Relaxed structures from a DFT study of the reaction CBr4(g) → CBr3* + Br* (dissociative adsorption; CBr3 goes to the P atom and Br to the In atom) at two bonded surface atoms (bare In and bare P) on clean InP(111)A-2×2

They can include metastable forms and reference structures, such as a clean host or a free molecule. Learned potentials proposed many of the starting structures, and made any amorphous part.

A slab (Br4CH9In45P48), relaxed in r2SCAN+rVV10 with the first 33 atoms held:
107
Lattice="14.4172 0 0 7.2086 12.4857 0 0 0 30" pbc="T T F"
H 7.209 0 6
H 3.604 2.081 6
H 10.813 2.081 6
H 14.417 4.162 6
H 3.604 6.243 6
H 10.813 6.243 6
H 7.209 8.324 6
H 10.813 10.405 6
H 18.022 10.405 6
P 0 0 7.43
P 7.209 0 7.43
P 3.604 2.081 7.43
P 10.813 2.081 7.43
P 7.209 4.162 7.43
P 14.417 4.162 7.43
P 3.604 6.243 7.43
P 10.813 6.243 7.43
P 7.209 8.324 7.43
P 14.417 8.324 7.43
P 10.813 10.405 7.43
P 18.022 10.405 7.43
In 2.403 0 8.28
In 9.611 0 8.28
In 6.007 2.081 8.28
In 13.216 2.081 8.28
In 2.403 4.162 8.28
In 9.611 4.162 8.28
In 6.007 6.243 8.28
In 13.216 6.243 8.28
In 9.611 8.324 8.28
In 16.82 8.324 8.28
In 6.007 10.405 8.28
In 13.216 10.405 8.28
P 2.461 -0.001 10.836
P 9.612 0.001 10.8
P 5.977 2.031 10.836
P 13.19 2.126 10.832
P 2.402 4.162 10.801
P 9.668 4.162 10.833
P 13.187 6.194 10.834
P 5.971 6.293 10.831
P 9.612 8.324 10.799
P 16.877 8.324 10.836
P 5.979 10.354 10.836
P 13.19 10.461 10.831
In 1.191 2.061 11.632
In 8.398 2.101 11.633
In 4.828 4.161 11.635
In 8.391 6.223 11.621
In 15.607 6.263 11.635
In 12.042 8.33 11.622
In 8.4 10.423 11.634
In 15.609 10.387 11.633
In 19.246 12.484 11.633
In 4.805 0 11.818
In 12.017 4.157 11.804
In 4.805 8.324 11.816
P 12.003 0.001 14.189
P 1.208 2.09 14.19
P 8.417 2.073 14.19
P 4.796 4.162 14.192
P 15.625 6.235 14.194
P 8.406 6.252 14.171
P 12.008 8.328 14.173
P 8.417 10.394 14.193
P 15.626 10.417 14.19
P 12.019 4.15 14.324
P 4.808 8.322 14.341
P 12.014 12.481 14.344
In -0.001 0.001 15.009
In 7.212 4.163 15.013
In 14.416 8.328 15.011
In 7.253 0.003 15.137
In 10.79 2.043 15.144
In 3.584 2.117 15.134
In 14.459 4.161 15.132
In 3.584 6.205 15.139
In 10.791 6.272 15.083
In 7.256 8.32 15.137
In 10.792 10.358 15.139
In 18.003 10.442 15.134
P 14.417 0.008 17.613
P 7.212 4.171 17.618
P 10.646 6.543 17.628
P 14.42 8.337 17.616
P 7.511 0.013 17.723
P 10.658 1.841 17.722
P 3.452 2.348 17.719
P 14.705 4.179 17.724
P 17.871 5.99 17.725
P 7.511 8.328 17.725
P 10.666 10.149 17.733
P 17.873 10.673 17.719
In 2.585 0.006 17.792
In 5.916 1.935 17.792
In 13.12 2.244 17.793
In 9.808 4.196 17.824
In 13.102 6.113 17.774
In 5.918 6.404 17.798
In 17.004 8.332 17.794
In 5.918 10.253 17.791
In 13.13 10.572 17.796
Br 12.591 4.756 20.698
Br 9.415 4.49 20.985
Br 10.81 7.332 21.283
C 11.001 5.449 21.642
Br 11.185 5.122 23.54

A slab (Br4CH9In45P48), relaxed in r2SCAN+rVV10 with the first 33 atoms held:
107
Lattice="14.4172 0 0 7.2086 12.4857 0 0 0 30" pbc="T T F"
H 7.209 0 6
H 3.604 2.081 6
H 10.813 2.081 6
H 14.417 4.162 6
H 3.604 6.243 6
H 10.813 6.243 6
H 7.209 8.324 6
H 10.813 10.405 6
H 18.022 10.405 6
P 0 0 7.43
P 7.209 0 7.43
P 3.604 2.081 7.43
P 10.813 2.081 7.43
P 7.209 4.162 7.43
P 14.417 4.162 7.43
P 3.604 6.243 7.43
P 10.813 6.243 7.43
P 7.209 8.324 7.43
P 14.417 8.324 7.43
P 10.813 10.405 7.43
P 18.022 10.405 7.43
In 2.403 0 8.28
In 9.611 0 8.28
In 6.007 2.081 8.28
In 13.216 2.081 8.28
In 2.403 4.162 8.28
In 9.611 4.162 8.28
In 6.007 6.243 8.28
In 13.216 6.243 8.28
In 9.611 8.324 8.28
In 16.82 8.324 8.28
In 6.007 10.405 8.28
In 13.216 10.405 8.28
P 9.612 0 10.8
P 5.977 2.031 10.835
P 13.189 2.125 10.832
P 9.668 4.161 10.834
P 16.817 4.162 10.799
P 13.185 6.193 10.833
P 5.975 6.293 10.834
P 9.611 8.325 10.799
P 16.878 8.324 10.837
P 5.977 10.354 10.837
P 13.19 10.46 10.831
P 9.669 12.484 10.836
In 12.036 -0.001 11.635
In 1.191 2.06 11.632
In 8.398 2.1 11.633
In 4.825 4.162 11.63
In 8.397 6.223 11.626
In 15.605 6.263 11.632
In 12.039 8.329 11.622
In 8.397 10.424 11.634
In 15.608 10.386 11.632
In 4.806 0 11.816
In 12.017 4.155 11.805
In 4.806 8.323 11.819
P 11.997 0.005 14.191
P 1.209 2.088 14.189
P 8.412 2.071 14.188
P 4.789 4.163 14.185
P 8.424 6.245 14.18
P 15.617 6.234 14.189
P 12.004 8.33 14.172
P 8.414 10.398 14.194
P 15.624 10.416 14.189
P 12.023 4.144 14.325
P 4.808 8.32 14.349
P 12.015 12.482 14.341
In 14.41 0.003 15.011
In 7.204 4.162 15.004
In 14.412 8.328 15.006
In 7.252 0.001 15.14
In 10.783 2.047 15.148
In 3.584 2.116 15.133
In 14.462 4.157 15.138
In 17.991 6.202 15.136
In 10.813 6.267 15.1
In 7.263 8.315 15.12
In 10.791 10.363 15.138
In 18 10.444 15.134
P 14.408 0.017 17.615
P 7.199 4.173 17.593
P 14.409 8.335 17.61
P 7.499 0.006 17.727
P 10.645 1.845 17.726
P 3.448 2.347 17.717
P 14.718 4.162 17.725
P 17.834 5.984 17.721
P 10.687 6.53 17.652
P 7.449 8.332 17.721
P 10.648 10.145 17.725
P 17.848 10.679 17.718
In 2.579 0.005 17.793
In 5.912 1.936 17.794
In 13.106 2.253 17.802
In 13.131 6.089 17.783
In 5.879 6.38 17.797
In 16.989 8.334 17.79
In 20.308 10.283 17.805
In 13.112 10.568 17.796
In 9.783 4.203 17.854
Br 8.483 6.978 20.379
Br 9.579 4.018 20.957
C 9.497 5.876 21.643
Br 11.313 6.551 21.781
Br 8.664 5.842 23.391

A slab (Br4CH9In45P48), relaxed in r2SCAN+rVV10 with the first 33 atoms held:
107
Lattice="14.4172 0 0 7.2086 12.4857 0 0 0 30" pbc="T T F"
H 7.209 0 6
H 3.604 2.081 6
H 10.813 2.081 6
H 14.417 4.162 6
H 3.604 6.243 6
H 10.813 6.243 6
H 7.209 8.324 6
H 10.813 10.405 6
H 18.022 10.405 6
P 0 0 7.43
P 7.209 0 7.43
P 3.604 2.081 7.43
P 10.813 2.081 7.43
P 7.209 4.162 7.43
P 14.417 4.162 7.43
P 3.604 6.243 7.43
P 10.813 6.243 7.43
P 7.209 8.324 7.43
P 14.417 8.324 7.43
P 10.813 10.405 7.43
P 18.022 10.405 7.43
In 2.403 0 8.28
In 9.611 0 8.28
In 6.007 2.081 8.28
In 13.216 2.081 8.28
In 2.403 4.162 8.28
In 9.611 4.162 8.28
In 6.007 6.243 8.28
In 13.216 6.243 8.28
In 9.611 8.324 8.28
In 16.82 8.324 8.28
In 6.007 10.405 8.28
In 13.216 10.405 8.28
P 2.455 0.006 10.829
P 9.616 0.004 10.799
P 5.985 2.035 10.838
P 13.186 2.139 10.844
P 9.68 4.165 10.846
P 16.821 4.169 10.794
P 5.991 6.288 10.825
P 9.613 8.334 10.794
P 16.878 8.324 10.825
P 20.391 10.366 10.84
P 13.182 10.456 10.821
P 13.172 6.169 10.853
In 12.036 0.014 11.644
In 8.409 2.103 11.631
In 15.611 2.071 11.627
In 4.827 4.168 11.626
In 8.409 6.233 11.632
In 15.602 6.267 11.624
In 12.04 8.324 11.622
In 8.398 10.43 11.633
In 15.601 10.386 11.604
In 4.802 0.001 11.799
In 4.812 8.315 11.789
In 12.004 4.137 11.886
P 15.615 10.422 14.145
P 1.222 2.118 14.179
P 8.381 2.066 14.201
P 4.805 4.169 14.172
P 8.442 6.274 14.179
P 15.633 6.254 14.173
P 12.002 8.313 14.162
P 8.411 10.408 14.187
P 19.22 12.464 14.219
P 4.823 8.286 14.304
P 11.986 12.473 14.317
P 11.998 4.099 14.46
In 0.03 0.032 15.009
In 7.223 4.201 14.994
In 14.41 8.341 14.985
In 3.603 2.128 15.121
In 14.493 4.19 15.14
In 3.59 6.196 15.15
In 7.257 8.331 15.137
In 10.787 10.348 15.134
In 17.995 10.379 15.06
In 14.42 12.467 15.107
In 10.722 1.959 15.161
In 10.803 6.274 15.166
P 7.193 4.22 17.542
P 0.049 0.046 17.602
P 14.445 8.39 17.58
P 17.875 10.703 17.604
P 7.51 0.04 17.668
P 3.477 2.398 17.699
P 14.897 4.351 17.696
P 17.89 6.048 17.736
P 10.764 6.754 17.659
P 7.527 8.382 17.713
P 10.674 10.186 17.721
In 2.642 0.051 17.781
In 5.943 1.987 17.792
In 13.161 6.154 17.802
In 5.941 6.441 17.847
In 17.007 8.377 17.756
In 20.335 10.291 17.761
In 13.138 10.598 17.777
In 13.437 2.372 17.923
P 10.882 2.381 17.968
In 9.584 4.668 18.4
C 10.827 1.762 19.762
Br 11.735 0.078 20.254
Br 9.033 1.675 20.493
Br 8.797 5.378 20.74
Br 11.869 3.143 20.803

A slab (Br4CH9In45P48), relaxed in r2SCAN+rVV10 with the first 33 atoms held:
107
Lattice="14.4172 0 0 7.2086 12.4857 0 0 0 30" pbc="T T F"
H 7.209 0 6
H 3.604 2.081 6
H 10.813 2.081 6
H 14.417 4.162 6
H 3.604 6.243 6
H 10.813 6.243 6
H 7.209 8.324 6
H 10.813 10.405 6
H 18.022 10.405 6
P 0 0 7.43
P 7.209 0 7.43
P 3.604 2.081 7.43
P 10.813 2.081 7.43
P 7.209 4.162 7.43
P 14.417 4.162 7.43
P 3.604 6.243 7.43
P 10.813 6.243 7.43
P 7.209 8.324 7.43
P 14.417 8.324 7.43
P 10.813 10.405 7.43
P 18.022 10.405 7.43
In 2.403 0 8.28
In 9.611 0 8.28
In 6.007 2.081 8.28
In 13.216 2.081 8.28
In 2.403 4.162 8.28
In 9.611 4.162 8.28
In 6.007 6.243 8.28
In 13.216 6.243 8.28
In 9.611 8.324 8.28
In 16.82 8.324 8.28
In 6.007 10.405 8.28
In 13.216 10.405 8.28
P 2.461 -0.001 10.836
P 9.613 0.001 10.8
P 5.977 2.031 10.836
P 13.189 2.127 10.832
P 2.403 4.162 10.801
P 9.669 4.162 10.833
P 13.188 6.193 10.834
P 5.972 6.293 10.831
P 9.612 8.323 10.799
P 16.878 8.324 10.836
P 5.98 10.353 10.835
P 13.19 10.46 10.832
In 1.191 2.061 11.632
In 8.398 2.101 11.632
In 4.828 4.161 11.635
In 8.392 6.222 11.622
In 15.607 6.263 11.635
In 12.042 8.329 11.623
In 8.4 10.423 11.634
In 15.609 10.386 11.633
In 19.247 12.484 11.632
In 4.806 0 11.817
In 12.017 4.158 11.806
In 4.806 8.324 11.816
P 12.004 0.001 14.187
P 1.209 2.089 14.189
P 8.417 2.072 14.189
P 4.798 4.162 14.192
P 15.625 6.234 14.194
P 8.408 6.252 14.173
P 12.008 8.327 14.175
P 8.417 10.393 14.192
P 15.626 10.417 14.19
P 12.017 4.152 14.326
P 4.808 8.322 14.341
P 12.014 12.482 14.343
In 0 -0.001 15.008
In 7.214 4.162 15.014
In 14.417 8.328 15.01
In 7.254 0.003 15.136
In 10.79 2.042 15.141
In 3.585 2.118 15.134
In 14.458 4.16 15.129
In 3.585 6.204 15.139
In 10.791 6.274 15.092
In 7.256 8.32 15.137
In 10.793 10.359 15.138
In 18.003 10.443 15.134
P 0.002 0.005 17.612
P 7.215 4.169 17.618
P 10.65 6.54 17.64
P 14.422 8.337 17.616
P 7.512 0.012 17.722
P 10.66 1.837 17.717
P 3.453 2.347 17.719
P 14.707 4.176 17.723
P 17.872 5.989 17.725
P 7.513 8.326 17.725
P 10.667 10.148 17.73
P 17.875 10.672 17.719
In 2.587 0.004 17.791
In 5.917 1.934 17.791
In 13.121 2.239 17.79
In 9.81 4.192 17.829
In 13.107 6.113 17.773
In 5.919 6.401 17.798
In 17.007 8.331 17.793
In 5.92 10.251 17.791
In 13.13 10.571 17.795
Br 12.606 4.67 20.667
Br 9.433 4.385 20.992
Br 10.829 7.215 21.375
C 11.029 5.32 21.662
Br 11.238 4.925 23.544

A slab (Br4CH9In45P48), relaxed in r2SCAN+rVV10 with the first 33 atoms held:
107
Lattice="14.4172 0 0 7.2086 12.4857 0 0 0 30" pbc="T T F"
H 7.209 0 6
H 3.604 2.081 6
H 10.813 2.081 6
H 14.417 4.162 6
H 3.604 6.243 6
H 10.813 6.243 6
H 7.209 8.324 6
H 10.813 10.405 6
H 18.022 10.405 6
P 0 0 7.43
P 7.209 0 7.43
P 3.604 2.081 7.43
P 10.813 2.081 7.43
P 7.209 4.162 7.43
P 14.417 4.162 7.43
P 3.604 6.243 7.43
P 10.813 6.243 7.43
P 7.209 8.324 7.43
P 14.417 8.324 7.43
P 10.813 10.405 7.43
P 18.022 10.405 7.43
In 2.403 0 8.28
In 9.611 0 8.28
In 6.007 2.081 8.28
In 13.216 2.081 8.28
In 2.403 4.162 8.28
In 9.611 4.162 8.28
In 6.007 6.243 8.28
In 13.216 6.243 8.28
In 9.611 8.324 8.28
In 16.82 8.324 8.28
In 6.007 10.405 8.28
In 13.216 10.405 8.28
P 2.461 -0.001 10.836
P 9.612 0.001 10.8
P 5.977 2.032 10.836
P 13.19 2.125 10.831
P 9.669 4.161 10.834
P 16.817 4.163 10.799
P 13.186 6.194 10.833
P 5.976 6.294 10.834
P 9.611 8.326 10.799
P 16.878 8.324 10.838
P 5.977 10.354 10.837
P 13.19 10.461 10.831
In 12.036 -0.001 11.635
In 1.191 2.061 11.633
In 8.398 2.101 11.633
In 4.825 4.163 11.631
In 8.397 6.223 11.625
In 15.605 6.263 11.633
In 12.04 8.33 11.621
In 8.398 10.425 11.633
In 15.608 10.387 11.633
In 4.806 0.001 11.816
In 12.018 4.156 11.804
In 4.807 8.323 11.82
P 11.998 0.005 14.191
P 1.209 2.09 14.19
P 8.413 2.073 14.189
P 4.789 4.165 14.185
P 8.425 6.246 14.178
P 15.618 6.235 14.189
P 12.005 8.332 14.171
P 8.415 10.401 14.193
P 15.625 10.418 14.189
P 12.024 4.145 14.324
P 4.809 8.322 14.349
P 12.015 12.484 14.341
In 14.41 0.005 15.012
In 7.204 4.164 15.004
In 14.412 8.329 15.006
In 7.252 0.003 15.14
In 10.783 2.048 15.147
In 3.585 2.118 15.134
In 14.462 4.159 15.139
In 17.991 6.204 15.137
In 10.814 6.268 15.096
In 7.265 8.316 15.117
In 10.792 10.364 15.138
In 18 10.446 15.134
P 14.408 0.019 17.616
P 7.198 4.176 17.594
P 10.686 6.532 17.647
P 14.408 8.337 17.61
P 7.499 0.009 17.727
P 10.646 1.847 17.726
P 3.447 2.348 17.717
P 14.717 4.166 17.727
P 17.834 5.985 17.723
P 7.449 8.335 17.719
P 10.648 10.147 17.725
P 17.846 10.681 17.718
In 2.579 0.006 17.794
In 5.912 1.939 17.794
In 13.107 2.256 17.804
In 13.129 6.092 17.784
In 5.879 6.383 17.799
In 16.988 8.335 17.791
In 20.307 10.287 17.807
In 13.112 10.571 17.795
In 9.784 4.205 17.852
Br 8.504 6.987 20.384
Br 9.59 4.026 20.961
C 9.531 5.888 21.638
Br 11.353 6.554 21.749
Br 8.722 5.868 23.397
